{"formula": "Mg2CdHgSe4", "sg": "I-42m", "xc": "PBEsol", "stiffness matrix element C13 [GPa]": 43.70, "stiffness matrix element C33 [GPa]": 57.79, "stiffness matrix element C44 [GPa]": 21.25, "Poisson's ratio from the Hill-averaged bulk and shear moduli": 0.365, "longitudinal wave velocity of the polycrystalline aggregate [km s⁻¹]": 3.662, "shear sound speed (polycrystalline) [km s⁻¹]": 1.686}
{"formula": "1T-PdS2", "sg": "P-3m1", "xc": "r²SCAN+D3(BJ)", "stiffness matrix element C13 [GPa]": 32.28, "stiffness matrix element C33 [GPa]": 32.26, "stiffness matrix element C44 [GPa]": 32.17, "Poisson's ratio from the Hill-averaged bulk and shear moduli": 0.230}
{"formula": "MoPd3", "sg": "R-3m", "xc": "PBEsol", "stiffness matrix element C13 [GPa]": 128.4, "stiffness matrix element C33 [GPa]": 405.3, "stiffness matrix element C44 [GPa]": 72.49, "Poisson's ratio from the Hill-averaged bulk and shear moduli": 0.365, "longitudinal wave velocity of the polycrystalline aggregate [km s⁻¹]": 5.145, "shear sound speed (polycrystalline) [km s⁻¹]": 2.372}
{"formula": "LuV2", "sg": "P6/mmm", "xc": "PBEsol", "stiffness matrix element C13 [GPa]": 89.78, "stiffness matrix element C33 [GPa]": 139.6, "stiffness matrix element C44 [GPa]": 31.52, "Poisson's ratio from the Hill-averaged bulk and shear moduli": 0.355, "longitudinal wave velocity of the polycrystalline aggregate [km s⁻¹]": 4.270, "shear sound speed (polycrystalline) [km s⁻¹]": 2.026}
{"formula": "NaLi2AcP2", "sg": "P-3m1", "xc": "PBEsol", "stiffness matrix element C13 [GPa]": 26.09, "stiffness matrix element C33 [GPa]": 95.49, "stiffness matrix element C44 [GPa]": 46.61, "median photon energy hν for optical transitions [eV]": 3.495, "Poisson's ratio from the Hill-averaged bulk and shear moduli": 0.184, "longitudinal wave velocity of the polycrystalline aggregate [km s⁻¹]": 4.895}
{"formula": "SrPtO3", "sg": "P6322", "xc": "PBEsol", "stiffness matrix element C13 [GPa]": 65.51, "stiffness matrix element C33 [GPa]": 304.4, "stiffness matrix element C44 [GPa]": 45.69, "Poisson's ratio from the Hill-averaged bulk and shear moduli": 0.312, "longitudinal wave velocity of the polycrystalline aggregate [km s⁻¹]": 4.623, "shear sound speed (polycrystalline) [km s⁻¹]": 2.417}
{"formula": "Mn2AgAl3", "sg": "P4/mmm", "xc": "PBEsol", "stiffness matrix element C13 [GPa]": 112.3, "stiffness matrix element C33 [GPa]": 127.8, "stiffness matrix element C44 [GPa]": 76.05, "largest local spin magnetic moment μ_spin [μ_B]": 2.084, "magneto-crystalline anisotropy energy per atom (positive values indicate an easy axis) [meV per atom]": 0.098, "magnetocrystalline anisotropy energy density (positive for an easy axis) [MJ/m³]": 1.139}
{"formula": "ScCu2Zn", "sg": "P4/mmm", "xc": "HSE06", "stiffness matrix element C13 [GPa]": 80.69, "stiffness matrix element C33 [GPa]": 130.0, "stiffness matrix element C44 [GPa]": 58.62, "Poisson's ratio from the Hill-averaged bulk and shear moduli": 0.298, "longitudinal wave velocity of the polycrystalline aggregate [km s⁻¹]": 4.879, "shear sound speed (polycrystalline) [km s⁻¹]": 2.615}
{"formula": "Hg2Cd5S7", "sg": "I-4m2", "xc": "HSE06", "stiffness matrix element C13 [GPa]": 52.65, "stiffness matrix element C33 [GPa]": 73.43, "stiffness matrix element C44 [GPa]": 27.65, "Poisson's ratio from the Hill-averaged bulk and shear moduli": 0.358, "longitudinal wave velocity of the polycrystalline aggregate [km s⁻¹]": 3.916, "shear sound speed (polycrystalline) [km s⁻¹]": 1.840}
{"formula": "ZrTiCoSi2", "sg": "I-4m2", "xc": "r2SCAN", "stiffness matrix element C13 [GPa]": 105.1, "stiffness matrix element C33 [GPa]": 259.6, "stiffness matrix element C44 [GPa]": 59.79, "largest local spin magnetic moment μ_spin [μ_B]": 1.227, "Poisson's ratio from the Hill-averaged bulk and shear moduli": 0.321, "longitudinal wave velocity of the polycrystalline aggregate [km s⁻¹]": 6.517}
{"formula": "BaSr3S4", "sg": "P4/mmm", "xc": "AM05", "stiffness matrix element C13 [GPa]": 17.43, "stiffness matrix element C33 [GPa]": 115.3, "stiffness matrix element C44 [GPa]": 23.34, "Poisson's ratio from the Hill-averaged bulk and shear moduli": 0.241, "longitudinal wave velocity of the polycrystalline aggregate [km s⁻¹]": 4.894, "shear sound speed (polycrystalline) [km s⁻¹]": 2.859}
{"formula": "Li4TiS4", "sg": "I-42m", "xc": "WC", "stiffness matrix element C13 [GPa]": 16.89, "stiffness matrix element C33 [GPa]": 27.17, "stiffness matrix element C44 [GPa]": 8.85, "Poisson's ratio from the Hill-averaged bulk and shear moduli": 0.294, "longitudinal wave velocity of the polycrystalline aggregate [km s⁻¹]": 4.738, "shear sound speed (polycrystalline) [km s⁻¹]": 2.559}
{"formula": "MnCo3Pt2Ni2", "sg": "P-4m2", "xc": "LDA", "stiffness matrix element C13 [GPa]": 165.6, "stiffness matrix element C33 [GPa]": 301.4, "stiffness matrix element C44 [GPa]": 151.5, "largest local spin magnetic moment μ_spin [μ_B]": 2.771, "magneto-crystalline anisotropy energy per atom (positive values indicate an easy axis) [meV per atom]": -0.200, "magnetocrystalline anisotropy energy density (positive for an easy axis) [MJ/m³]": -2.786}
{"formula": "MgAlAsSe", "sg": "R3m", "xc": "r2SCAN", "stiffness matrix element C13 [GPa]": 34.01, "stiffness matrix element C33 [GPa]": 116.8, "stiffness matrix element C44 [GPa]": 21.40, "Poisson's ratio from the Hill-averaged bulk and shear moduli": 0.301, "longitudinal wave velocity of the polycrystalline aggregate [km s⁻¹]": 5.330, "shear sound speed (polycrystalline) [km s⁻¹]": 2.846}
{"formula": "V5ReFe4", "sg": "P4/mmm", "xc": "r2SCAN", "remark": "doubtful", "stiffness matrix element C13 [GPa]": 69.12, "stiffness matrix element C33 [GPa]": 273.5, "stiffness matrix element C44 [GPa]": 99.03, "largest local spin magnetic moment μ_spin [μ_B]": 2.583, "Poisson's ratio from the Hill-averaged bulk and shear moduli": 0.211, "longitudinal wave velocity of the polycrystalline aggregate [km s⁻¹]": 5.698}
{"formula": "Fe2In3", "sg": "P-3m1", "xc": "r2SCAN", "stiffness matrix element C13 [GPa]": 32.57, "stiffness matrix element C33 [GPa]": 165.2, "stiffness matrix element C44 [GPa]": 34.71, "largest local spin magnetic moment μ_spin [μ_B]": 2.717, "atomic orbital magnetic moment (most magnetic element) [μ_B]": 0.079, "Poisson's ratio from the Hill-averaged bulk and shear moduli": 0.334}
{"formula": "MnAgIn2Te4", "sg": "I-42m", "xc": "PBEsol", "stiffness matrix element C13 [GPa]": 34.12, "stiffness matrix element C33 [GPa]": 44.51, "stiffness matrix element C44 [GPa]": 16.32, "largest local spin magnetic moment μ_spin [μ_B]": 3.923, "Poisson's ratio from the Hill-averaged bulk and shear moduli": 0.379, "longitudinal wave velocity of the polycrystalline aggregate [km s⁻¹]": 3.015}
{"formula": "KGaPbS4", "sg": "I-4", "xc": "PBEsol", "stiffness matrix element C13 [GPa]": 10.95, "stiffness matrix element C33 [GPa]": 18.96, "stiffness matrix element C44 [GPa]": 7.65, "Poisson's ratio from the Hill-averaged bulk and shear moduli": 0.283, "longitudinal wave velocity of the polycrystalline aggregate [km s⁻¹]": 2.758, "shear sound speed (polycrystalline) [km s⁻¹]": 1.517}
{"formula": "Ca3AsBrCl2", "sg": "P4/mmm", "xc": "BEEF-vdW", "stiffness matrix element C13 [GPa]": 12.94, "stiffness matrix element C33 [GPa]": 84.70, "stiffness matrix element C44 [GPa]": 19.61, "Poisson's ratio from the Hill-averaged bulk and shear moduli": 0.219, "longitudinal wave velocity of the polycrystalline aggregate [km s⁻¹]": 4.891, "shear sound speed (polycrystalline) [km s⁻¹]": 2.933}
{"formula": "W2CoPt2Ni", "sg": "P4mm", "case": "using the Fe2CoPt2Ni cell parameters", "xc": "r2SCAN", "stiffness matrix element C13 [GPa]": 312.9, "stiffness matrix element C33 [GPa]": 493.2, "stiffness matrix element C44 [GPa]": 230.7, "largest local spin magnetic moment μ_spin [μ_B]": 1.938, "Poisson's ratio from the Hill-averaged bulk and shear moduli": 0.308, "longitudinal wave velocity of the polycrystalline aggregate [km s⁻¹]": 5.658}
{"formula": "Mg3Sc2O6", "sg": "R3m", "xc": "r2SCAN", "stiffness matrix element C13 [GPa]": 81.42, "stiffness matrix element C33 [GPa]": 219.2, "stiffness matrix element C44 [GPa]": 61.44, "Poisson's ratio from the Hill-averaged bulk and shear moduli": 0.314, "longitudinal wave velocity of the polycrystalline aggregate [km s⁻¹]": 8.370, "shear sound speed (polycrystalline) [km s⁻¹]": 4.359}
{"formula": "PdSe", "sg": "R-3m", "xc": "rVV10", "stiffness matrix element C13 [GPa]": 45.85, "stiffness matrix element C33 [GPa]": 70.89, "stiffness matrix element C44 [GPa]": 15.40, "Poisson's ratio from the Hill-averaged bulk and shear moduli": 0.383}
{"formula": "TaPd2Au", "sg": "R-3m", "xc": "r2SCAN", "stiffness matrix element C13 [GPa]": 120.0, "stiffness matrix element C33 [GPa]": 287.5, "stiffness matrix element C44 [GPa]": 47.27, "Poisson's ratio from the Hill-averaged bulk and shear moduli": 0.372, "longitudinal wave velocity of the polycrystalline aggregate [km s⁻¹]": 3.978, "shear sound speed (polycrystalline) [km s⁻¹]": 1.795}
{"formula": "SnCdS2", "sg": "P-3m1", "xc": "r2SCAN", "stiffness matrix element C13 [GPa]": 45.82, "stiffness matrix element C33 [GPa]": 141.0, "stiffness matrix element C44 [GPa]": 25.30, "Poisson's ratio from the Hill-averaged bulk and shear moduli": 0.328, "longitudinal wave velocity of the polycrystalline aggregate [km s⁻¹]": 4.403, "shear sound speed (polycrystalline) [km s⁻¹]": 2.228}
{"formula": "Mg3Hg2S5", "sg": "I-4m2", "case": "using the Mg3Hg2Se5 cell parameters", "xc": "r2SCAN", "stiffness matrix element C13 [GPa]": 22.34, "stiffness matrix element C33 [GPa]": 45.96, "stiffness matrix element C44 [GPa]": 26.54, "Poisson's ratio from the Hill-averaged bulk and shear moduli": 0.233, "longitudinal wave velocity of the polycrystalline aggregate [km s⁻¹]": 3.873, "shear sound speed (polycrystalline) [km s⁻¹]": 2.286}
{"formula": "Mg2TiPb", "sg": "P4/mmm", "xc": "SG4", "stiffness matrix element C13 [GPa]": 35.16, "stiffness matrix element C33 [GPa]": 116.7, "stiffness matrix element C44 [GPa]": 50.48, "Poisson's ratio from the Hill-averaged bulk and shear moduli": 0.228, "longitudinal wave velocity of the polycrystalline aggregate [km s⁻¹]": 4.476, "shear sound speed (polycrystalline) [km s⁻¹]": 2.658}
{"formula": "LaSH", "sg": "P-6m2", "xc": "WC", "stiffness matrix element C13 [GPa]": 37.56, "stiffness matrix element C33 [GPa]": 169.3, "stiffness matrix element C44 [GPa]": 47.63, "Poisson's ratio from the Hill-averaged bulk and shear moduli": 0.241, "longitudinal wave velocity of the polycrystalline aggregate [km s⁻¹]": 5.453, "shear sound speed (polycrystalline) [km s⁻¹]": 3.183}
{"formula": "Ti2GaN", "sg": "R-3m", "xc": "r2SCAN", "stiffness matrix element C13 [GPa]": 100.3, "stiffness matrix element C33 [GPa]": 296.8, "stiffness matrix element C44 [GPa]": 100.9, "Poisson's ratio from the Hill-averaged bulk and shear moduli": 0.239, "longitudinal wave velocity of the polycrystalline aggregate [km s⁻¹]": 7.301, "shear sound speed (polycrystalline) [km s⁻¹]": 4.273}
{"formula": "MnCo2Mg3", "sg": "P4/mmm", "xc": "PBEsol", "stiffness matrix element C13 [GPa]": 69.68, "stiffness matrix element C33 [GPa]": 123.2, "stiffness matrix element C44 [GPa]": 75.96, "largest local spin magnetic moment μ_spin [μ_B]": 3.271, "Poisson's ratio from the Hill-averaged bulk and shear moduli": 0.328}
{"formula": "Ti2Ir2Co2CdGa", "sg": "P-4m2", "case": "using the Ti2Ir2Co2ZnGa cell parameters", "xc": "PBEsol", "stiffness matrix element C13 [GPa]": 261.7, "stiffness matrix element C33 [GPa]": 293.0, "stiffness matrix element C44 [GPa]": 127.2, "largest local spin magnetic moment μ_spin [μ_B]": 0.557, "Poisson's ratio from the Hill-averaged bulk and shear moduli": 0.414, "longitudinal wave velocity of the polycrystalline aggregate [km s⁻¹]": 5.193}
{"formula": "Co5WSi4", "sg": "P4/mmm", "xc": "PBEsol", "stiffness matrix element C13 [GPa]": 227.4, "stiffness matrix element C33 [GPa]": 288.9, "stiffness matrix element C44 [GPa]": 99.48, "largest local spin magnetic moment μ_spin [μ_B]": 0.529, "Poisson's ratio from the Hill-averaged bulk and shear moduli": 0.356, "longitudinal wave velocity of the polycrystalline aggregate [km s⁻¹]": 6.213}
{"formula": "Na4CdAs2", "sg": "R-3m", "xc": "HSE06", "stiffness matrix element C13 [GPa]": 9.22, "stiffness matrix element C33 [GPa]": 56.57, "stiffness matrix element C44 [GPa]": 6.34, "Poisson's ratio from the Hill-averaged bulk and shear moduli": 0.277, "longitudinal wave velocity of the polycrystalline aggregate [km s⁻¹]": 3.598, "shear sound speed (polycrystalline) [km s⁻¹]": 1.998}